Calculated properties

LDA predicts that substitutional Bi on the Se site (BiSe) (site 6 of 6) in InSe3 (space group P1, #1) (Bi doping level: 2.78%) (remark: doubtful) has a calculated maximum gap around the Fermi energy of 0.329 eV.
TPSS predicts that MgCu3O4 (space group Cmmm, #65) has a magnetic moment per atom of 0.17 Bohr magnetons per atom.
PET-MAD-S 1.6 (machine-learned potential) predicts that Ba3SrPd2Ag6Ga8 (space group Fmm2) has a transverse elastic wave velocity in the polycrystal of 1.713 km/s and a ΘD (elastic) of 202.8 K.
HSEsol predicts that a (110) slab of cotunnite (PbCl2) (film thickness 7.2 Å) has a calculated minimum vertical band gap of 4.374 eV. Measurements on bulk PbCl2 (orthorhombic, Pnma) find a band gap of 4.86 eV (5 K, from n=1 and n=2 excitons, assumed hydrogenic, exciton series).
SG4 gives the (010) Pt3S2Se2Te2 surface (space group Cm, #8) (film thickness 3.8 Å) a CBM depth below vacuum of 4.63 eV.
r2SCAN gives the (100) ErCo2Si2 surface (space group I4/mmm, #139) (film thickness 3.8 Å) (remark: doubtful: it includes the strain energy of another functional's geometry) a surface energy per unit area of 1.86 J/m2.
r2SCAN+SOC gives Ta substituting for Hf in HfNiCuIn (space group P-3m1) (1 in 8) an electronic density of states near the Fermi level (within about 0.4 eV) of 0.473 states/eV per atom.
PET-OMAD-S (machine-learned potential) gives substitutional Ti on the Sc site (TiSc) (site 1 of 3) in Sc3Zr (space group C2/m, #12) (substituted fraction x = 1/24) a substitution energy of 0.23 eV.
PBEsol gives the (10-10) Ag2Cr2TiSe6 surface (space group P-31m, #162) (film thickness 10.8 Å) a magnetic moment per atom of 0.55 Bohr magnetons per atom.
optB88-vdW predicts that In3N2P (space group Cmc2_1, #36) has an electronic density of states near the Fermi level (within about 0.4 eV) of 0.058 states/eV per atom.
rVV10 gives substitutional Bi on the Sb site (BiSb) (site 2 of 3) in GeSb3Se6 (space group P1, #1) (substituted fraction x = 1/9) (remark: doubtful: the cells may differ in a second way, such as a distortion that only some of them made, so their differences needn't come from the stated change) a substitution energy of -0.13 eV.
PBEsol gives the (100) Co3Ag2Cu2 surface (space group I4mm, #107) (film thickness 6.6 Å) a magnetic moment per atom of 0.72 Bohr magnetons per atom.
HISS predicts that substitutional P on the Bi site (PBi) in BaLaNiBiO6 (space group Cm, #8) (substituted fraction x = 1/4) has a calculated maximum gap around the Fermi energy of 2.112 eV, a calculated gap between the highest occupied and lowest unoccupied levels of 2.112 eV, a net spin magnetisation per cell of 8 Bohr magnetons and a largest local spin magnetic moment μ_spin of 1.760 Bohr magnetons.
LDA predicts that a sheet of ZrSSe (space group Pmn21) (2 layers) has a CBM depth below vacuum of 5.46 eV.
HSE06+D3 predicts that a sheet of MgSnSi2O6 (space group R3) (1 layer) has an electron band mass of 1.03 m_e.
LDA gives perovskite LaTiO3 (space group Pnma, #62) an electronic density of states near the Fermi level (within about 0.4 eV) of 0.433 states/eV per atom.
LDA+SOC gives body-centered cubic Nb an electronic density of states near the Fermi level (within about 0.4 eV) of 1.470 states/eV per atom.
PBEsol predicts that MgPt5Ag2 (space group I4/mmm, #139) has a minimum optical phonon frequency ω_min at the Γ point (imaginary modes negative) of 74.10 cm-1.
vdW-DF-cx gives the (010) PdAgS4 surface (space group P2/c, #13) (film thickness 11.6 Å) a calculated band gap of 0.00 eV.
PBEsol predicts that the (100) SrIr2Ge2 surface (space group I4/mmm, #139) (film thickness 8.4 Å) has a calculated band gap of 0.00 eV.
MS1 predicts that the (100) MgSnN2 surface (space group Pna2_1, #33) (film thickness 8.9 Å) has a CBM depth below vacuum of 4.25 eV.
r2SCAN gives substitutional Nb on the Sc site (NbSc) in ScPtGa (space group P-6m2, #187) (substituted fraction x = 1/12) (remark: doubtful: the cells may differ in a second way, such as a distortion that only some of them made, so their differences needn't come from the stated change) an electronic density of states near the Fermi level (within about 0.4 eV) of 0.504 states/eV per atom.
r2SCAN gives a neutral missing Ge atom (VGe) (site 1 of 7) in Ge7C (space group Imm2, #44) (supercell of 32 atoms) a largest displacement of a host atom of 0.408 angstrom.
rev-vdW-DF2 gives ordered Bi4Se0.5S2.5 (space group C2/m, #12) a density of 7.890 g/cm3, a mean nearest-neighbor separation of 2.895 angstrom, an a-axis length of 26.29 angstrom, a length of lattice vector b of 4.225 angstrom, a lattice constant c of 7.272 angstrom and an angle β between the conventional lattice vectors a and c of 95.07 °.